Simulation summary

Task: estimate the DFT-r2SCAN result for Pd6TiMg5 (#65).
Answer: reflectance (λ = 450 nm) 57 %, reflectance (λ = 550 nm) 61 %, reflectance (λ = 633 nm) 67 % and reflectance (λ = 650 nm) 67 %

Q: What does DFT-HSE06 give for BaAgCuCl5 (C2/c)?
A: The theoretical minimum direct band gap is 0.63 eV.